Calculated properties

InAl₃PSb₃ [R3m] by PET-OMat-S (machine-learned potential) -> modulus of rigidity (Hill average) 27.70 GPa, Hill Young's modulus EH 70.46 GPa, elastic constant C11 94.41 GPa, elastic constant C12 34.74 GPa, elastic constant C13 26.79 GPa, elastic constant C33 97.54 GPa
SrNiAu₂ [R3m] by PET-OMat-S (machine-learned potential) -> modulus of rigidity (Hill average) 20.29 GPa, Hill Young's modulus EH 54.35 GPa, elastic constant C11 108.2 GPa, elastic constant C12 52.58 GPa, elastic constant C13 34.60 GPa, elastic constant C33 68.73 GPa
Ta2VN3 [P63/mmc] by PET-MAD-S 1.6 (machine-learned potential) -> modulus of rigidity (Hill average) 220.4 GPa, Hill Young's modulus EH 531.2 GPa, elastic constant C11 523.1 GPa, elastic constant C12 146.8 GPa, elastic constant C13 192.8 GPa, elastic constant C33 609.3 GPa
Mg₂Ge₂PAs₃ [C2] by MACE-MPA-0+D3(BJ) (machine-learned potential) -> modulus of rigidity (Hill average) 19.84 GPa, Hill Young's modulus EH 54.03 GPa, isotropic Poisson ratio (VRH) 0.362, aggregate compressional wave velocity VP 4.831 km/s, aggregate shear-wave velocity VS 2.248 km/s, elastic-constant Debye temperature TD 262.1 K
La₂LuSnN [P4/mmm] by PET-OMAD-S (machine-learned potential) -> modulus of rigidity (Hill average) 23.22 GPa, Hill Young's modulus EH 62.89 GPa, elastic constant C11 130.3 GPa, elastic constant C12 24.85 GPa, elastic constant C13 47.57 GPa, elastic constant C33 152.8 GPa
SrGaSi [I4₁md] by PET-MAD-S 1.6 (machine-learned potential) -> modulus of rigidity (Hill average) 36.36 GPa, Hill Young's modulus EH 88.85 GPa, elastic constant C11 74.01 GPa, elastic constant C12 43.63 GPa, elastic constant C13 24.38 GPa, elastic constant C33 159.2 GPa
Pb₅S₂Se₂Te [R3m] by DFT (PBEsol) -> modulus of rigidity (Hill average) 30.27 GPa, Hill Young's modulus EH 76.50 GPa, elastic constant C11 92.73 GPa, elastic constant C12 27.96 GPa, elastic constant C13 42.03 GPa
PbAg₂SiSTe₃ [Cm] by MACE-MPA-0 (machine-learned potential) -> modulus of rigidity (Hill average) 7.50 GPa, Hill Young's modulus EH 20.53 GPa, isotropic Poisson ratio (VRH) 0.369, aggregate compressional wave velocity VP 2.444 km/s, aggregate shear-wave velocity VS 1.114 km/s, elastic-constant Debye temperature TD 120.7 K
YRhP [P-62m] by PET-OMat-S (machine-learned potential) -> modulus of rigidity (Hill average) 51.53 GPa, Hill Young's modulus EH 136.8 GPa, elastic constant C11 178.8 GPa, elastic constant C12 91.95 GPa, elastic constant C13 112.9 GPa, elastic constant C33 200.3 GPa
ScAl₂F₉ [P3̄m1] by SevenNet-l3i5 (machine-learned potential) -> modulus of rigidity (Hill average) 59.63 GPa, Hill Young's modulus EH 151.6 GPa, highest Γ-point phonon frequency of the simulation cell 709.9 cm^-1, mixing energy relative to AlF₃ and ScF₃ in the Pm3̄m structure 8.100 meV atom⁻¹, isotropic Poisson ratio (VRH) 0.271, aggregate compressional wave velocity VP 8.302 km/s
YScAl6 [P-6m2] by PET-OMat-S (machine-learned potential) -> modulus of rigidity (Hill average) 36.60 GPa, Hill Young's modulus EH 93.64 GPa, elastic constant C11 96.68 GPa, elastic constant C12 48.29 GPa, elastic constant C13 55.59 GPa, elastic constant C33 133.8 GPa
TaVSi₄ [Cm] by PET-MAD-S 1.6 (machine-learned potential) (remark: doubtful: the cell is unstable against strain in DFT) -> modulus of rigidity (Hill average) 65.74 GPa, Hill Young's modulus EH 169.0 GPa, isotropic Poisson ratio (VRH) 0.286, aggregate compressional wave velocity VP 5.888 km/s, aggregate shear-wave velocity VS 3.225 km/s, elastic-constant Debye temperature TD 433.4 K
CdHgZnS₃ [Pmm2] by PET-OMat-S (machine-learned potential) -> modulus of rigidity (Hill average) 21.43 GPa, Hill Young's modulus EH 57.08 GPa, isotropic Poisson ratio (VRH) 0.332, aggregate compressional wave velocity VP 3.962 km/s, aggregate shear-wave velocity VS 1.989 km/s, elastic-constant Debye temperature TD 229.5 K
Rb₄HI₃ [Cmmm] by DFT (PBEsol) -> modulus of rigidity (Hill average) 5.31 GPa, Hill Young's modulus EH 13.66 GPa, highest Γ-point phonon frequency of the simulation cell 353.2 cm^-1, isotropic Poisson ratio (VRH) 0.285, aggregate compressional wave velocity VP 2.279 km/s, aggregate shear-wave velocity VS 1.249 km/s
Na₂TlPO₄ [I4̄2m] by SevenNet-l3i5+D3(BJ) (machine-learned potential) -> modulus of rigidity (Hill average) 17.51 GPa, Hill Young's modulus EH 47.37 GPa, elastic constant C11 101.3 GPa, elastic constant C12 38.07 GPa, elastic constant C13 41.83 GPa, elastic constant C33 56.12 GPa
Sc6AlGaSi4 [C2/m] by PET-OMat-S (machine-learned potential) -> modulus of rigidity (Hill average) 57.73 GPa, Hill Young's modulus EH 143.0 GPa, highest Γ-point phonon frequency of the simulation cell 376.1 cm^-1, mixing energy relative to Sc₃AlSi₂ and Sc₃GaSi₂ in the Immm structure -0.564 meV atom⁻¹, isotropic Poisson ratio (VRH) 0.238, aggregate compressional wave velocity VP 6.922 km/s
SrNbNO₂ [P4mm] by r2SCAN meta-GGA -> modulus of rigidity (Hill average) 53.46 GPa, Hill Young's modulus EH 134.5 GPa, elastic constant C11 289.6 GPa, elastic constant C12 93.54 GPa, elastic constant C13 88.27 GPa
Cd2Zn3SSe4 [R3m] by PET-OMat-S (machine-learned potential) -> modulus of rigidity (Hill average) 21.81 GPa, Hill Young's modulus EH 57.36 GPa, elastic constant C11 84.15 GPa, elastic constant C12 35.79 GPa, elastic constant C13 32.16 GPa, elastic constant C33 97.14 GPa
SiSeS [I2₁2₁2₁] by DFT (PBEsol) -> modulus of rigidity (Hill average) 17.36 GPa, Hill Young's modulus EH 42.22 GPa, highest Γ-point phonon frequency of the simulation cell 526.0 cm^-1, mixing energy relative to SiS₂ and SiSe₂ in the I4̄2d structure 6.411 meV atom⁻¹, isotropic Poisson ratio (VRH) 0.216, aggregate compressional wave velocity VP 3.829 km/s
Mg₂PtGaO₆ [R3] by MACE-MPA-0 (machine-learned potential) -> modulus of rigidity (Hill average) 59.62 GPa, Hill Young's modulus EH 158.6 GPa, elastic constant C11 250.7 GPa, elastic constant C12 128.1 GPa, elastic constant C13 107.5 GPa, elastic constant C33 219.8 GPa
Zn₆HfO₈ [Fm3̄m] by SevenNet-l3i5 (machine-learned potential) -> modulus of rigidity (Hill average) 45.18 GPa, Hill Young's modulus EH 122.3 GPa, elastic constant C11 178.0 GPa, elastic constant C12 119.5 GPa, elastic constant C44 60.48 GPa, isotropic Poisson ratio (VRH) 0.353
Sc2Ga3N5 [Imm2] by PET-OMat-S (machine-learned potential) -> modulus of rigidity (Hill average) 64.43 GPa, Hill Young's modulus EH 168.8 GPa, isotropic Poisson ratio (VRH) 0.310, aggregate compressional wave velocity VP 7.019 km/s, aggregate shear-wave velocity VS 3.682 km/s, elastic-constant Debye temperature TD 522.8 K
Mg₃Y₃PtSi₂ [P6̄2m] by DFT (PBEsol) -> modulus of rigidity (Hill average) 55.31 GPa, Hill Young's modulus EH 135.5 GPa, elastic constant C11 142.1 GPa, elastic constant C12 40.15 GPa, elastic constant C13 60.07 GPa, elastic constant C33 133.3 GPa
In2Al2AsBi3 [P3m1] by PET-MAD-S 1.6+D3(BJ) (machine-learned potential) -> modulus of rigidity (Hill average) 21.66 GPa, Hill Young's modulus EH 56.13 GPa, elastic constant C11 76.41 GPa, elastic constant C12 33.83 GPa, elastic constant C13 24.77 GPa, elastic constant C33 93.31 GPa
C₄F₁₂P₂ [P1̄] by rVV10 -> modulus of rigidity (Hill average) 5.44 GPa, Hill Young's modulus EH 14.18 GPa, isotropic Poisson ratio (VRH) 0.303
ScIrGa₂ [Cmcm] by PET-OMat-S (machine-learned potential) -> modulus of rigidity (Hill average) 37.87 GPa, Hill Young's modulus EH 102.5 GPa, isotropic Poisson ratio (VRH) 0.354, aggregate compressional wave velocity VP 4.279 km/s, aggregate shear-wave velocity VS 2.035 km/s, elastic-constant Debye temperature TD 264.5 K
CoPt₂Sn [P4/mmm] by PET-OMat-S (machine-learned potential) (remark: not the ground state) -> modulus of rigidity (Hill average) 70.30 GPa, Hill Young's modulus EH 184.7 GPa, elastic constant C11 226.7 GPa, elastic constant C12 139.8 GPa, elastic constant C13 120.6 GPa, elastic constant C33 271.3 GPa
SrCd2O3 [Immm] by SevenNet-0 (machine-learned potential) -> modulus of rigidity (Hill average) 32.78 GPa, Hill Young's modulus EH 87.89 GPa, isotropic Poisson ratio (VRH) 0.341, aggregate compressional wave velocity VP 4.606 km/s, aggregate shear-wave velocity VS 2.264 km/s, elastic-constant Debye temperature TD 302.9 K
Cu₂TlAlS₄ [I4̄2m] by PET-OMAD-S (machine-learned potential) -> modulus of rigidity (Hill average) 26.38 GPa, Hill Young's modulus EH 70.74 GPa, elastic constant C11 95.97 GPa, elastic constant C12 64.87 GPa, elastic constant C13 63.60 GPa, elastic constant C33 91.61 GPa
A15 Zr3Au [Pm-3n] by PET-OMAD-S (machine-learned potential) -> modulus of rigidity (Hill average) 60.49 GPa, Hill Young's modulus EH 155.0 GPa, elastic constant C11 221.4 GPa, elastic constant C12 66.68 GPa, elastic constant C44 51.26 GPa, isotropic Poisson ratio (VRH) 0.281
RhNi₂Sn [P4/mmm] by MACE-MPA-0 (machine-learned potential) -> modulus of rigidity (Hill average) 76.77 GPa, Hill Young's modulus EH 201.1 GPa, elastic constant C11 252.1 GPa, elastic constant C12 154.2 GPa, elastic constant C13 134.1 GPa, elastic constant C33 239.7 GPa
In₂Ga₅AlAs₈ [P3m1] by PET-MAD-S 1.6 (machine-learned potential) -> modulus of rigidity (Hill average) 35.37 GPa, Hill Young's modulus EH 89.14 GPa, elastic constant C11 111.9 GPa, elastic constant C12 41.65 GPa, elastic constant C13 28.06 GPa, elastic constant C33 138.0 GPa